First-principles data

At the r²SCAN level, Al$_2$C$_3$Y$_2$ [R$\bar{3}$m] shows a formation energy of -0.49 eV per atom.
According to r²SCAN, AgBe71 [P-62m] has a computed electronic band gap of 0.00 eV.
At the VASP (RPBE) level, the Pt$_3$Ga/Re/Ir(111) system at a strain of +1.2% and a temperature of 150 °C shows a d-band center of -2.71 eV, a minimum exchange energy with the second layer of 1.09 eV, an adsorption energy (ΔE$_{ads}$) for CO of -1.04 eV, a metal–CO stretching frequency for on-top CO of 442 1/cm and a C–O stretching frequency of atop CO of 2066 1/cm.
According to VASP (PBEsol), GaSe, doped with 10^18 cm⁻³ Cd, grown at 800 °C with anion share 0.5 has a log10 p (cm^-3) of 17.62 and a supersaturation in energy terms of -0.231 eV.
At the r²SCAN level, Ca$_2$GdNbO$_6$ [P2$_1$] shows a net magnetic moment μ of 0.00 μB per atom.
At the DD-RSH-CAM, with the vacuum from r2SCAN+rVV10 level, the CuAu-ordered copper aluminum diselenide(001) surface [P$\bar{4}$m2] shows an ionisation energy (DD-RSH-CAM) of 5.74 eV and an electron affinity (EA) from the DD-RSH-CAM hybrid functional of 3.01 eV.
At the DFT code (r2SCAN) level, a 4H-SiC crystal grown in hydrogen (10^−1 bar, 2200 °C, anion share 1) with Al incorporated at 10^20.2 cm⁻³ and then heat-treated at 1200 °C (remark: hydrogen from H2 or its compound with the anion, whichever gives it the lower chemical potential) shows a log10 p (cm^-3) of 19.77, an acceptor energy level of 0.160 eV and a supersaturation in energy terms of -0.480 eV.
At the GGA-PBEsol level, titanium on a film of 3 ZnS atomic layers on (110)-oriented GaP shows a log10 of the midgap density of states of 13.08 per eV and cm².
According to HSE06+D3, SnCl2 [P4/nmm] has a net magnetic moment μ of 0.00 μB per atom.
At the r2SCAN+rVV10 level, the AsCaI$_3$Th(102) surface [P2$_1$/m] (remark: perhaps lowered by a distortion) shows a surface energy per unit area of 0.20 J m⁻².
At the DFT-LDA level, CdO$_4$Sc$_2$ [Fd$\bar{3}$m] shows a net magnetic moment μ of 0.00 μB per atom.
According to r²SCAN, N$_3$PrW [R3c] has a ρ of 9.52 g/cm³ and a decomposition energy ΔE$_d$ (compound minus competing phases) of -61 meV per atom.
At the DD-r2SCANH with spin-orbit coupling level, As$_6$O$_{25}$Si$_4$Sn [R$\bar{3}$] shows an energy by which the lowest direct gap exceeds the band gap with the DD-r2SCANH functional of 0.00 eV.
At the r²SCAN level, the fluorite-type copper dialuminide(210) surface shows a WF of 4.30 eV.
According to GW (G0W0@r2SCAN), Se$_2$SmTl [R$\bar{3}$m] (start: r²SCAN) (remark: 4f levels left out) has a computed electronic band gap of 2.28 eV.
According to GGA-PBE, TcY$_2$ [I4/mcm] has a ρ of 6.14 g/cm³, a decomposition energy ΔE$_d$ (compound minus competing phases) of 104 meV per atom, a cohesive energy per atom of 5.09 eV per atom and an electronic DOS g(E$_F$) of 1.21 per eV per atom.